Calculated properties

Ti₄VN₄ [I4/m] / r2SCAN / bulk modulus B: 252 GPa
V8Au [I4/mmm], +2% uniaxial strain along [001] / PBEsol / electronic density of states near the Fermi level (within about 0.2 eV): 0.999 states/eV per atom / strain energy per atom: 3.128 meV/atom / uniaxial stress (tension positive): 3.800 GPa
Fe₅PdNi₆ [Immm] / EAM (force field) / bulk modulus B: 143 GPa
VPt2Al4 [R-3m], +3% uniaxial strain along [1-100] / PBEsol (remark: not the ground state) / atomic volume: 15.5 Å³/atom
Cu3InSn3Bi [Pmm2] / r2SCAN (remark: doubtful: the k-mesh, or the interpolation on it, may be too coarse) / electronic density of states near the Fermi level (within about 0.2 eV): 0.327 states/eV per atom
Sc6ZrTiO2 [Cm] / WC / calculated band gap E_g: 0.00 eV
Rb3Cs3Cd6AsP5 [P31m], -1.5% uniaxial strain along [1-100] / HSE06 / calculated lowest direct bandgap: 0.810 eV / strain energy per atom: 1.994 meV/atom / uniaxial stress (tension positive): -1.109 GPa
BaAs₃ [C2/m], uniaxially strained by -1% along [001] / r2SCAN / atomic volume: 27.9 Å³/atom
Co2Al3 [P-3m1] / r2SCAN / formation enthalpy: -0.38 eV atom⁻¹
ordered Si₀.₅Sn₀.₅ [I4̄], +0.8% (001) biaxial strain / M05-2X / calculated band gap E_g: 2.60 eV
Cs₄CdSc₂Cl₁₂ [R3̄m] / HSE06 / formation enthalpy: -2.10 eV atom⁻¹
monoclinic benzene (C6H6) [P21/c], at 1.5 GPa / HSE06+D3 / calculated lowest direct bandgap: 5.294 eV
CsRbNaAs [P63mc], at 2 GPa / HSE06 (remark: doubtful: two programs disagree under PBEsol) / hole effective mass m_h* harmonically averaged over directions: 1.058 m_0
Y₂FeC [Immm], -0.5% (001) biaxial strain / r2SCAN / net magnetization: 0.37 μ_B/atom
C₅H₈N₄O₄ [Cc], under an applied pressure of 4 GPa / LDA / hole effective mass m_h* harmonically averaged over directions: 2.449 m_0
Ca4SbBr5 [C2/m] / PBEsol / hole effective mass m_h* harmonically averaged over directions: 0.492 m_0
LiSeAsS [Cm], -1% (100) biaxial strain / PET-OMat-S (machine-learned potential) / atomic volume: 20.6 Å³/atom
VMn₂Ge [P4/mmm], +1.2% (100) biaxial strain / LDA / electronic density of states near the Fermi level (within about 0.2 eV): 0.863 states/eV per atom / average v_F: 2.247 10⁵ m/s / spin polarization near the Fermi level: -54.35 % / maximum local spin moment: 0.566 Bohr magnetons
CdBi₂O₆ [P3̄1m] / PBEsol / stiffness matrix element C33: 101.7 GPa / stiffness matrix element C44: 31.09 GPa / ν_H: 0.342 / speed of sound (longitudinal, polycrystalline): 4.294 km/s / shear sound speed (polycrystalline): 2.106 km/s / elastic Debye temperature θ_D: 291.1 K
La₂SbSe [Fd3̄m] / r2SCAN / formation enthalpy: -1.91 eV atom⁻¹
CaF₂ (calcium fluoride) [P6₃/mmc], under an applied pressure of 12 GPa / TASK / calculated lowest direct bandgap: 8.589 eV; vs expt.: CaF2 (fluorite, Fm-3m) at ambient pressure: smallest direct gap = 11.7 eV (single crystal, Γ15-Γ1 interband transition, above exciton peak, reflection spectra)
ZrRu₂N [P4/nmm], same cell size and shape as ZrNb₂N / r2SCAN (remark: doubtful) / stiffness matrix element C44: 61.38 GPa / ν_H: 0.245 / speed of sound (longitudinal, polycrystalline): 4.795 km/s / shear sound speed (polycrystalline): 2.787 km/s / elastic Debye temperature θ_D: 370.2 K
SiTe (silicon monotelluride) [P6₃mc] / r2SCAN+rVV10 / crystal density: 4.163 g/cc / ⟨d_NN⟩: 2.669 Å / unit-cell edge length a: 4.926 Å / cell length c: 5.908 Å / min. NN distance for Si: 2.669 Å
Y3CuO [P4/mbm] / AM05 (remark: doubtful: it includes the strain energy of another functional's geometry) / formation enthalpy: -1.19 eV atom⁻¹
Sc₂PdNi₃Al₂ [P3m1] / PET-OMat-S (machine-learned potential) / atomic volume: 15.3 Å³/atom
CsY₅S₈ [C2/m] / HSE06 / calculated lowest direct bandgap: 3.268 eV
SnSb₄Se₇ [P3̄m1] / r2SCAN+rVV10 / bulk modulus B: 38 GPa
Tl₃AlSn₄ [Cmmm] / HSE06 (remark: doubtful: it includes the strain energy of another functional's geometry) / formation enthalpy: 0.13 eV atom⁻¹
Mg₂LaSbO₆ [R3] / SevenNet-0 (machine-learned potential) (remark: without LO-TO splitting) / highest phonon wavenumber at q = 0 (without LO–TO splitting): 642 1/cm
Na₂YSbO₄ [P2/m] / r2SCAN / hole effective mass m_h* harmonically averaged over directions: 0.988 m_0
ordered Ga₀.₈Al₀.₂As₀.₄Sb₀.₆ [Imm2], +2% (100) biaxial strain / CAM-B3LYP / calculated band gap E_g: 3.18 eV
NaInTiF6 [P312] / PBEsol / calculated band gap E_g: 2.35 eV